Relaxed structures from a DFT study of these cases:
- a Si dangling bond (backed by two C and one N) with P in place of the Si near the interface of nitrided SiO2 on 4H-SiC(11-20)
- a Si dangling bond (backed by two C and one N) near the interface of nitrided SiO2 on 4H-SiC(11-20)

They can include metastable forms and reference structures, such as a clean host or a free molecule. Learned potentials proposed many of the starting structures, and made any amorphous part.

A periodic cell (C68H3N12O60PSi106, charge -2), relaxed in r2SCAN:
250
Lattice="10.6618 0 0 0 10.0772 0 0.2082 1.0451 27.3764" pbc="T T T"
Si 2.642 0.171 0.604
C 2.729 2.131 0.558
Si 0.953 2.88 0.639
Si 8.023 0.401 0.733
Si 9.957 5.385 0.687
Si 6.205 7.814 0.717
C 6.311 9.688 0.701
Si 6.272 2.852 0.783
N 0.884 4.644 0.847
Si 4.594 5.285 0.779
Si 0.943 7.841 0.775
N 1.012 9.605 0.846
N 7.859 2.152 0.903
N 6.219 4.605 0.89
N 4.63 7.038 0.901
N 10.017 7.137 0.894
C 0.048 2.127 2.128
C 8.941 4.667 2.12
C 7.214 7.17 2.148
C 3.627 9.658 2.123
Si 0.084 0.238 2.175
Si 5.384 0.262 2.204
C 5.355 2.146 2.24
Si 3.59 2.744 2.206
Si 8.918 2.776 2.18
C 3.591 4.641 2.215
Si 1.826 5.271 2.207
Si 7.171 5.282 2.2
C 1.883 7.153 2.215
Si 3.654 7.752 2.212
Si 8.988 7.798 2.185
C 8.971 9.7 2.154
Si 2.728 0.218 3.717
Si 8.078 0.247 3.742
C 2.702 2.117 3.721
C 8.072 2.15 3.746
Si 0.926 2.751 3.729
C 0.943 4.644 3.743
Si 9.83 5.282 3.733
C 9.839 7.183 3.745
Si 6.307 7.798 3.739
C 0.947 9.686 3.735
C 6.295 9.691 3.725
Si 6.279 2.766 3.768
C 6.294 4.66 3.753
Si 4.503 5.273 3.767
C 4.526 7.175 3.761
Si 0.967 7.793 3.76
Si 0.071 0.239 5.29
Si 5.405 0.239 5.281
C 0.06 2.132 5.27
C 5.392 2.135 5.285
Si 3.61 2.75 5.282
Si 8.948 2.76 5.298
C 3.613 4.64 5.284
C 8.948 4.65 5.269
Si 1.836 5.271 5.292
Si 7.173 5.282 5.296
C 1.851 7.169 5.282
C 7.185 7.177 5.27
Si 3.63 7.796 5.297
Si 8.96 7.799 5.293
C 3.624 9.685 5.258
C 8.955 9.688 5.274
C 2.728 2.132 6.812
C 8.06 2.137 6.825
Si 0.951 2.754 6.828
Si 6.282 2.76 6.837
C 0.951 4.643 6.817
C 6.284 4.65 6.818
Si 4.506 5.275 6.833
Si 9.84 5.278 6.828
C 4.515 7.172 6.821
C 9.847 7.173 6.815
Si 0.961 7.795 6.829
Si 6.291 7.8 6.821
C 0.959 9.684 6.819
C 6.289 9.688 6.808
Si 2.734 10.316 6.823
Si 8.067 10.32 6.83
C 1.851 7.169 8.345
C 7.182 7.175 8.339
C 3.624 9.687 8.35
C 0.066 2.13 8.353
C 5.398 2.14 8.355
Si 3.62 2.757 8.373
Si 8.95 2.754 8.385
C 3.617 4.647 8.353
C 8.948 4.645 8.351
Si 1.839 5.273 8.37
Si 7.175 5.279 8.367
Si 3.626 7.799 8.372
Si 8.958 7.796 8.366
C 8.958 9.685 8.355
Si 0.072 10.315 8.382
Si 5.402 10.325 8.362
C 2.73 2.134 9.897
C 8.066 2.134 9.913
Si 0.949 2.745 9.923
Si 6.287 2.762 9.925
C 0.944 4.635 9.886
C 6.284 4.653 9.884
Si 4.51 5.281 9.904
Si 9.832 5.267 9.912
C 4.523 7.179 9.895
C 9.851 7.165 9.881
Si 0.967 7.791 9.897
Si 6.298 7.809 9.891
C 0.963 9.68 9.912
C 6.293 9.694 9.876
Si 2.738 10.319 9.915
Si 8.073 10.321 9.916
C 10.73 2.122 11.439
C 5.413 2.167 11.441
C 8.925 4.636 11.437
C 3.619 4.656 11.417
Si 1.832 5.247 11.435
Si 7.148 5.294 11.437
C 1.863 7.154 11.397
C 7.188 7.191 11.403
Si 3.636 7.803 11.448
Si 8.975 7.799 11.433
C 3.632 9.696 11.442
C 8.956 9.685 11.439
Si 5.419 10.356 11.423
Si 8.953 2.738 11.494
Si 3.634 2.76 11.453
Si 10.734 10.305 11.492
C 9.892 7.152 12.948
C 6.315 9.708 12.945
C 2.703 2.147 12.98
C 8.067 2.126 13.018
C 0.926 4.609 12.968
C 6.244 4.714 12.977
Si 4.478 5.298 12.978
Si 9.831 5.256 12.972
C 4.552 7.184 13.008
Si 0.998 7.769 12.956
Si 6.327 7.821 12.974
C 0.969 9.626 13.045
Si 2.699 10.341 12.989
Si 8.114 10.32 13.037
Si 0.9 2.675 13.071
Si 6.343 2.833 13.108
N 5.197 2.118 14.249
N 2.015 7.088 14.227
N 3.49 4.619 14.296
N 7.311 7.187 14.267
Si 5.34 10.457 14.348
N 0.207 1.916 14.382
Si 3.633 2.858 14.43
Si 1.869 5.351 14.396
Si 7.21 5.393 14.444
Si 8.937 7.828 14.426
N 9.04 9.578 14.351
C 8.932 4.712 14.527
Si 3.577 7.822 14.467
C 3.645 9.682 14.468
Si 10.651 10.368 14.563
P 8.234 2.945 14.748
H 3.132 10.054 15.365
O 6.32 10.095 15.582
O 0.91 5.15 15.727
O 9.64 7.101 15.737
O 6.349 5.144 15.8
Si 9.958 5.479 15.872
O 4.162 7.334 15.917
O 3.148 2.523 15.981
O 0.432 9.806 16.106
O 4.095 4.706 17.155
Si 5.675 5.101 17.224
Si 6.366 10.01 17.153
Si 3.308 3.318 17.384
O 9.531 5.061 17.396
Si 4.586 7.619 17.439
O 5.096 9.139 17.648
O 7.73 9.306 17.606
Si 0.486 9.962 17.704
O 6.407 1.394 17.796
O 5.75 6.581 17.874
O 0.303 1.429 18.144
O 1.872 3.545 18.072
O 6.382 4.013 18.193
O 1.912 9.502 18.34
O 4.204 2.511 18.494
O 3.345 7.368 18.453
O 10.053 9.123 18.598
Si 5.814 2.583 18.673
Si 0.899 2.646 18.988
Si 9.86 5.027 18.959
Si 8.5 9.279 19.008
O 0.42 6.05 19.319
Si 2.702 8.534 19.352
O 10.306 3.552 19.457
O 7.864 8.041 19.839
O 8.606 5.497 19.898
O 8.246 10.596 19.94
O 3.923 9.308 20.081
O 6.298 2.37 20.199
O 1.771 2.151 20.27
O 1.766 7.918 20.533
Si 0.646 6.786 20.739
Si 8.421 6.86 20.766
Si 7.185 1.234 20.93
O 9.886 7.383 21.256
Si 4.546 9.796 21.473
O 6.123 10.187 21.456
Si 2.321 1.838 21.731
O 3.716 1.046 21.851
O 1.037 5.709 21.901
O 7.458 6.612 22.039
O 8.038 1.975 22.108
O 1.156 0.975 22.475
O 4.309 8.604 22.547
O 2.623 3.169 22.619
O 9.672 4.122 22.646
Si 8.319 3.276 23.031
O 6.99 4.215 22.964
Si 0.177 5.156 23.157
Si 6.837 5.796 23.299
O 5.301 6.312 23.564
Si 4.946 7.893 23.841
O 10.179 6.364 23.977
O 6.404 8.533 24.055
Si 1.025 10.841 24.068
Si 2.31 3.391 24.189
O 1.194 4.541 24.248
O 10.14 10.709 24.448
O 1.921 9.588 24.519
O 8.592 2.781 24.56
O 7.689 5.989 24.676
O 1.649 2.057 24.821
O 7.564 10.524 25.014
O 3.599 3.747 25.083
Si 9.1 6.659 25.12
O 4.019 8.228 25.138
O 8.894 8.26 25.051
Si 8.9 1.332 25.195
Si 7.438 8.935 25.2
Si 2.858 9.177 25.771
Si 4.046 3.993 26.618
O 9.542 6.123 26.581
O 6.91 8.399 26.621
O 3.401 10.496 26.609
O 9.175 1.319 26.779
O 5.601 3.476 26.823
H 0.423 3.618 26.777
O 4.121 5.622 26.838
O 1.892 8.371 26.789
H 5.979 11.08 27.187

A periodic cell (C68H3N12O60PSi106, charge -2), relaxed in r2SCAN:
250
Lattice="10.6618 0 0 0 10.0772 0 0.2082 1.0451 27.3764" pbc="T T T"
Si 2.633 0.168 0.598
C 2.721 2.129 0.556
Si 0.945 2.879 0.635
Si 8.015 0.4 0.724
Si 9.948 5.385 0.691
Si 6.194 7.815 0.713
C 6.301 9.688 0.697
Si 6.265 2.851 0.78
N 0.874 4.643 0.845
Si 4.586 5.284 0.777
Si 0.934 7.839 0.77
N 1.003 9.603 0.841
N 7.852 2.151 0.894
N 6.211 4.604 0.889
N 4.62 7.036 0.899
N 10.008 7.136 0.892
C 0.038 2.125 2.123
C 8.932 4.665 2.119
C 7.203 7.169 2.145
C 3.617 9.656 2.119
C 8.96 9.698 2.147
Si 0.074 0.236 2.17
Si 5.374 0.261 2.2
C 5.345 2.144 2.235
Si 3.58 2.742 2.203
Si 8.908 2.775 2.171
C 3.581 4.639 2.213
Si 1.817 5.27 2.204
Si 7.162 5.281 2.198
C 1.873 7.151 2.211
Si 3.644 7.75 2.208
Si 8.978 7.797 2.18
Si 2.717 0.215 3.712
Si 8.067 0.246 3.734
C 2.69 2.115 3.717
C 8.061 2.148 3.733
Si 0.915 2.749 3.723
C 0.933 4.642 3.74
Si 9.819 5.28 3.729
C 9.828 7.181 3.74
Si 6.296 7.796 3.736
C 0.936 9.684 3.731
C 6.284 9.688 3.72
Si 6.268 2.764 3.762
C 6.282 4.658 3.75
Si 4.492 5.271 3.764
C 4.515 7.172 3.759
Si 0.955 7.79 3.755
Si 0.058 0.236 5.285
Si 5.392 0.235 5.276
C 0.046 2.13 5.264
C 5.377 2.131 5.275
Si 3.596 2.746 5.277
Si 8.934 2.757 5.282
C 3.601 4.637 5.282
C 8.937 4.647 5.262
Si 1.823 5.268 5.289
Si 7.162 5.279 5.293
C 1.839 7.166 5.278
C 7.173 7.174 5.267
Si 3.618 7.792 5.294
Si 8.948 7.797 5.287
C 3.612 9.681 5.255
C 8.943 9.685 5.265
C 2.712 2.128 6.808
C 8.043 2.132 6.798
Si 0.935 2.751 6.822
Si 6.267 2.754 6.824
C 0.939 4.641 6.815
C 6.271 4.645 6.816
Si 4.494 5.271 6.83
Si 9.827 5.276 6.82
C 4.502 7.168 6.82
C 9.834 7.17 6.808
Si 0.948 7.792 6.825
Si 6.279 7.795 6.819
C 0.944 9.681 6.816
C 6.275 9.682 6.804
Si 2.72 10.312 6.819
Si 8.053 10.316 6.821
C 5.375 2.131 8.34
C 10.707 2.128 8.344
C 8.937 4.641 8.34
C 1.838 7.166 8.343
C 7.169 7.168 8.338
C 3.608 9.682 8.35
C 8.94 9.68 8.345
Si 3.599 2.751 8.368
Si 8.928 2.752 8.354
C 3.604 4.641 8.352
Si 1.826 5.27 8.368
Si 7.163 5.273 8.365
Si 3.613 7.793 8.37
Si 8.946 7.792 8.359
Si 5.388 10.316 8.358
Si 10.714 10.313 8.375
C 2.694 2.128 9.892
C 8.048 2.135 9.859
Si 0.916 2.744 9.914
Si 6.269 2.747 9.896
C 0.935 4.635 9.891
C 6.273 4.642 9.886
Si 4.5 5.272 9.9
Si 9.817 5.257 9.906
C 4.51 7.171 9.895
C 9.839 7.154 9.87
Si 0.949 7.789 9.891
Si 6.29 7.795 9.894
C 0.943 9.678 9.911
C 6.279 9.682 9.875
Si 2.716 10.311 9.911
Si 8.059 10.324 9.911
C 5.344 2.143 11.396
C 10.697 2.122 11.442
Si 3.581 2.757 11.442
C 8.93 4.624 11.433
C 3.611 4.653 11.42
Si 1.825 5.263 11.437
Si 7.163 5.265 11.442
C 1.846 7.172 11.402
C 7.181 7.166 11.405
Si 8.97 7.787 11.423
C 3.605 9.688 11.446
C 8.948 9.661 11.422
Si 5.401 10.325 11.422
Si 8.889 2.712 11.491
Si 3.629 7.793 11.451
Si 10.704 10.307 11.483
C 7.939 2.032 12.853
C 9.889 7.154 12.935
C 6.284 9.658 12.95
C 2.659 2.144 13.016
Si 0.866 2.723 13.036
Si 6.302 2.731 12.959
C 0.935 4.624 12.983
C 6.266 4.637 12.994
Si 4.497 5.272 12.985
Si 9.834 5.257 12.977
C 4.561 7.156 13.007
Si 0.981 7.795 12.967
Si 6.333 7.78 12.983
Si 2.691 10.34 12.999
Si 8.059 10.329 12.989
C 0.935 9.688 13.077
N 5.224 2.123 14.231
N 2.028 7.114 14.204
N 3.507 4.618 14.299
N 7.337 7.113 14.271
N 8.998 9.562 14.336
N 10.631 2.04 14.386
Si 3.654 2.862 14.435
Si 7.279 5.333 14.43
Si 1.899 5.38 14.409
Si 8.962 7.796 14.443
Si 5.352 10.449 14.351
C 9.025 4.693 14.549
Si 3.591 7.824 14.458
C 3.648 9.685 14.468
Si 10.543 10.372 14.56
P 9.446 3.014 15.417
H 3.134 10.035 15.372
O 6.323 10.094 15.588
O 9.718 7.107 15.722
O 6.458 4.914 15.775
O 1.021 5.238 15.776
Si 10.031 5.428 15.921
O 4.156 7.331 15.913
O 3.162 2.517 15.98
O 0.409 9.907 16.089
O 4.165 4.689 17.123
Si 5.755 5.046 17.188
Si 6.395 10.005 17.157
Si 3.342 3.326 17.379
Si 4.644 7.587 17.422
O 9.508 5.308 17.484
O 7.767 9.315 17.605
O 5.85 6.558 17.748
O 5.143 9.107 17.65
Si 0.523 9.96 17.701
O 6.418 1.386 17.806
O 1.914 3.583 18.067
O 0.409 1.416 18.174
O 6.416 4.003 18.235
O 1.948 9.402 18.253
O 4.223 2.511 18.493
O 3.459 7.328 18.502
O 10.085 9.143 18.597
Si 5.832 2.573 18.69
Si 0.936 2.685 18.98
Si 9.888 5.079 19.006
Si 8.53 9.284 19.011
Si 2.755 8.514 19.334
O 10.315 3.567 19.402
O 0.483 6.045 19.396
O 7.91 8.039 19.84
O 8.264 10.596 19.95
O 8.666 5.503 20.011
O 3.933 9.364 20.055
O 6.301 2.357 20.217
O 1.798 2.217 20.281
O 1.824 7.938 20.54
Si 0.695 6.821 20.789
Si 8.473 6.897 20.815
Si 7.203 1.231 20.943
O 9.937 7.445 21.286
Si 4.552 9.818 21.463
O 6.136 10.186 21.467
Si 2.335 1.866 21.736
O 3.731 1.071 21.855
O 1.075 5.76 21.969
O 8.056 1.986 22.11
O 7.499 6.679 22.085
O 1.167 0.992 22.466
O 4.302 8.615 22.525
O 2.624 3.191 22.636
O 9.713 4.118 22.659
O 7.025 4.25 22.937
Si 8.34 3.294 23.025
Si 0.194 5.17 23.191
Si 6.847 5.822 23.302
O 5.302 6.325 23.541
Si 4.934 7.903 23.822
O 10.159 6.364 23.999
O 6.385 8.552 24.054
Si 1.016 10.852 24.057
Si 2.308 3.398 24.206
O 1.204 4.557 24.29
O 10.127 10.726 24.425
O 1.9 9.593 24.513
O 8.583 2.798 24.561
O 7.663 5.998 24.702
O 1.639 2.061 24.823
O 7.554 10.536 25.008
O 3.608 3.737 25.087
Si 9.078 6.667 25.136
O 3.998 8.229 25.117
O 8.878 8.269 25.053
Si 8.891 1.344 25.186
Si 7.423 8.947 25.196
Si 2.842 9.178 25.76
Si 4.043 3.99 26.621
O 9.522 6.125 26.591
O 6.895 8.406 26.615
O 3.39 10.494 26.602
O 9.168 1.319 26.77
O 5.597 3.473 26.822
H 0.413 3.617 26.774
O 4.113 5.62 26.838
O 1.882 8.37 26.782
H 5.969 11.079 27.183

A periodic cell (C68H3N12O60PSi106, charge +1, net moment 1 μB), relaxed in r2SCAN:
250
Lattice="10.6618 0 0 0 10.0772 0 0.2082 1.0451 27.3764" pbc="T T T"
Si 2.633 0.175 0.595
C 2.723 2.136 0.561
Si 0.948 2.886 0.632
Si 8.014 0.405 0.724
Si 9.949 5.391 0.675
Si 6.195 7.821 0.707
C 6.3 9.695 0.701
Si 6.266 2.859 0.779
Si 4.586 5.292 0.773
Si 0.932 7.847 0.769
N 7.851 2.156 0.91
N 0.874 4.648 0.853
N 6.21 4.611 0.898
N 4.621 7.043 0.908
N 10.007 7.141 0.9
N 1.003 9.61 0.852
C 0.04 2.134 2.133
C 8.932 4.674 2.123
C 3.616 9.665 2.13
Si 0.072 0.245 2.168
Si 5.373 0.27 2.197
C 5.346 2.153 2.246
Si 3.581 2.75 2.198
Si 8.911 2.783 2.172
C 3.58 4.648 2.219
Si 1.817 5.279 2.199
Si 7.163 5.291 2.193
C 1.871 7.16 2.222
C 7.201 7.178 2.154
Si 3.642 7.759 2.205
Si 8.976 7.805 2.177
C 8.959 9.706 2.159
Si 2.717 0.225 3.707
Si 8.067 0.254 3.731
C 2.692 2.124 3.728
Si 0.917 2.758 3.718
C 0.932 4.651 3.749
Si 9.819 5.29 3.72
Si 6.295 7.805 3.729
C 0.936 9.693 3.742
C 6.284 9.697 3.73
C 8.062 2.157 3.752
Si 6.269 2.774 3.759
C 6.282 4.667 3.76
Si 4.492 5.281 3.757
C 4.514 7.182 3.768
C 9.827 7.19 3.751
Si 0.954 7.8 3.751
Si 0.058 0.246 5.279
Si 5.391 0.246 5.268
C 0.048 2.14 5.278
C 5.38 2.141 5.291
Si 3.598 2.757 5.271
Si 8.938 2.769 5.285
C 3.602 4.647 5.291
C 8.936 4.658 5.274
Si 1.824 5.28 5.279
Si 7.162 5.29 5.285
C 1.838 7.177 5.291
C 7.172 7.184 5.278
Si 3.617 7.804 5.287
Si 8.946 7.807 5.281
C 3.611 9.692 5.268
C 8.943 9.696 5.281
C 2.715 2.14 6.824
C 8.046 2.143 6.833
Si 0.94 2.764 6.811
Si 6.268 2.768 6.82
C 0.939 4.652 6.825
C 6.272 4.656 6.829
Si 4.494 5.284 6.82
Si 9.829 5.288 6.809
C 4.501 7.18 6.832
C 9.833 7.181 6.825
Si 0.948 7.804 6.818
Si 6.277 7.806 6.809
C 0.945 9.693 6.831
C 6.275 9.694 6.816
Si 2.72 10.323 6.811
Si 8.052 10.326 6.815
Si 5.385 10.326 8.346
C 5.38 2.143 8.361
C 10.713 2.14 8.364
Si 3.604 2.766 8.36
Si 8.938 2.766 8.359
C 3.605 4.655 8.364
C 8.937 4.653 8.359
Si 1.83 5.286 8.351
Si 7.161 5.289 8.354
C 1.837 7.181 8.359
C 7.168 7.181 8.351
Si 3.613 7.806 8.361
Si 8.944 7.804 8.351
C 3.608 9.696 8.364
C 8.942 9.693 8.364
Si 10.719 10.323 8.367
C 2.715 2.142 9.919
C 8.039 2.138 9.916
Si 0.939 2.763 9.892
Si 6.261 2.771 9.888
C 0.938 4.651 9.898
C 6.272 4.657 9.9
Si 4.497 5.289 9.891
Si 9.826 5.286 9.884
C 4.507 7.185 9.908
C 9.838 7.179 9.893
Si 0.956 7.803 9.889
Si 6.283 7.806 9.88
C 0.946 9.692 9.929
C 6.276 9.694 9.886
Si 2.724 10.322 9.908
Si 8.052 10.318 9.896
C 10.705 2.135 11.446
C 5.389 2.15 11.433
Si 8.939 2.765 11.425
C 8.922 4.646 11.443
C 3.619 4.663 11.436
Si 1.839 5.283 11.417
Si 7.145 5.293 11.431
C 1.847 7.187 11.422
C 7.176 7.186 11.419
Si 3.631 7.808 11.448
Si 8.961 7.801 11.422
Si 5.397 10.324 11.414
Si 3.593 2.772 11.456
C 3.608 9.705 11.465
C 8.939 9.698 11.451
Si 10.719 10.311 11.474
Si 9.86 5.288 12.925
Si 0.91 2.755 12.979
Si 6.222 2.784 12.989
C 0.937 4.639 12.972
C 6.259 4.662 13.016
Si 4.473 5.298 12.995
C 4.55 7.178 13.019
C 9.885 7.167 12.965
Si 0.998 7.793 12.982
Si 6.315 7.793 12.975
C 6.292 9.697 12.961
Si 2.706 10.342 13.016
Si 8.069 10.269 13.018
C 8.028 2.139 13.065
C 2.662 2.151 13.053
C 0.94 9.692 13.092
N 10.506 2.035 14.309
N 5.22 2.147 14.268
N 3.493 4.632 14.314
N 2.01 7.111 14.252
N 7.323 7.112 14.275
P 8.998 2.78 14.445
Si 1.89 5.377 14.415
Si 8.929 7.788 14.446
N 8.999 9.56 14.364
Si 5.347 10.457 14.387
Si 3.638 2.881 14.487
C 9.002 4.605 14.529
Si 7.211 5.363 14.469
Si 3.593 7.826 14.49
C 3.648 9.692 14.493
Si 10.578 10.304 14.578
H 3.143 10.044 15.403
O 6.364 10.124 15.583
O 0.923 5.121 15.723
O 9.624 7.043 15.74
O 6.483 4.901 15.826
Si 9.993 5.448 15.943
O 4.195 7.317 15.905
O 3.128 2.527 16.004
O 0.436 9.922 16.084
O 4.161 4.674 17.124
Si 5.742 5.041 17.249
Si 6.407 10.02 17.171
Si 3.335 3.318 17.431
O 9.537 4.989 17.414
Si 4.646 7.596 17.435
O 5.144 9.122 17.616
O 7.786 9.334 17.585
Si 0.537 9.977 17.735
O 6.427 1.424 17.761
O 5.851 6.564 17.758
O 0.395 1.451 18.123
O 1.901 3.579 18.097
O 6.407 3.997 18.273
O 1.965 9.432 18.255
O 4.226 2.489 18.506
O 3.428 7.333 18.457
O 10.084 9.139 18.567
Si 5.834 2.554 18.728
Si 0.953 2.655 19.035
Si 9.866 4.998 19.009
Si 8.528 9.268 19.018
O 0.418 6.037 19.3
Si 2.748 8.504 19.343
O 10.326 3.522 19.472
O 7.883 8.002 19.779
O 8.602 5.474 19.905
O 8.267 10.574 19.947
O 3.947 9.304 20.063
O 6.305 2.304 20.231
O 1.83 2.129 20.276
O 1.775 7.902 20.485
Si 0.651 6.779 20.733
Si 8.42 6.851 20.771
Si 7.21 1.185 20.978
O 9.89 7.395 21.218
Si 4.564 9.761 21.485
O 6.152 10.122 21.46
O 3.755 1.026 21.848
Si 2.36 1.817 21.76
O 1.029 5.698 21.881
O 7.452 6.617 22.03
O 8.06 1.949 22.126
O 1.18 0.959 22.473
O 4.301 8.563 22.535
O 2.652 3.158 22.622
O 9.684 4.105 22.637
O 7.004 4.208 22.935
Si 8.329 3.269 23.04
Si 0.181 5.147 23.156
Si 6.836 5.784 23.295
O 5.302 6.293 23.563
Si 4.94 7.871 23.846
O 10.178 6.361 23.961
O 6.392 8.526 24.055
Si 1.024 10.836 24.072
Si 2.319 3.388 24.191
O 1.209 4.544 24.237
O 10.136 10.712 24.438
O 1.915 9.583 24.525
O 8.59 2.785 24.57
O 7.693 5.974 24.666
O 1.648 2.057 24.817
O 8.886 8.255 25.043
O 7.561 10.521 25.015
O 3.604 3.743 25.085
Si 9.099 6.656 25.108
O 4.011 8.217 25.14
Si 8.897 1.329 25.193
Si 7.432 8.932 25.194
Si 2.854 9.17 25.771
Si 4.045 3.996 26.614
O 9.541 6.124 26.574
O 6.908 8.399 26.623
O 3.395 10.49 26.617
O 9.172 1.317 26.781
O 5.596 3.478 26.83
H 0.408 3.619 26.777
O 4.111 5.625 26.843
O 1.89 8.368 26.798
H 5.97 11.087 27.186
